Calculated properties

DFT (PBE) run on ordered Ba₀.₅Ca₀.₅NbO₃ (P4/mmm, No. 123), +5.4% shear strain between [001] and [110] finished: density of electronic states g(E) within roughly 0.2 eV on either side of the Fermi level = 0.243 states/eV per atom
DFT (PBEsol) run on Au1 Pd1 (R3̄m, No. 166), -1.5% biaxial strain in the (10-10) plane, other dimensions held finished: density of electronic states g(E) within roughly 0.2 eV on either side of the Fermi level = 0.641 states/eV per atom, average electron speed at the Fermi level = 5.190 10⁵ m/s, strain energy per atom = 10.03 meV/atom, mean biaxial stress (tension positive) = -7.055 GPa
DFT (PBEsol) run on Bi5 Pb1 (P6̄2m, No. 189), at 6 GPa (remark: doubtful) finished: density of electronic states g(E) within roughly 0.2 eV on either side of the Fermi level = 0.519 states/eV per atom
DFT (PBEsol) run on Ruddlesden-Popper Sr₂MoO₄, +1.2% uniaxial strain along [100] finished: density of electronic states g(E) within roughly 0.2 eV on either side of the Fermi level = 0.382 states/eV per atom, strain energy per atom = 1.606 meV/atom, longitudinal stress in uniaxial tension (+) or compression (−) = 3.030 GPa
AM05 run on CsCl-type VMn, +5.4% shear strain between [001] and [110] (remark: doubtful) finished: density of electronic states g(E) within roughly 0.2 eV on either side of the Fermi level = 0.370 states/eV per atom
PBE+D3(BJ) run on ordered TiS₀.₅Se₁.₅ (P3m1, No. 156) (remark: doubtful) finished: density of electronic states g(E) within roughly 0.2 eV on either side of the Fermi level = 0.292 states/eV per atom
DFT (PBE) run on N2 Nb1 Ti1 (P4/mmm, No. 123), -0.8% uniaxial strain along [001] (remark: doubtful: the k-mesh, or the interpolation on it, may be too coarse) finished: density of electronic states g(E) within roughly 0.2 eV on either side of the Fermi level = 0.481 states/eV per atom, average electron speed at the Fermi level = 7.439 10⁵ m/s
r2SCAN+D4 run on CuGaO2 (P4mm) finished: density of electronic states g(E) within roughly 0.2 eV on either side of the Fermi level = 0.355 states/eV per atom, average electron speed at the Fermi level = 5.135 10⁵ m/s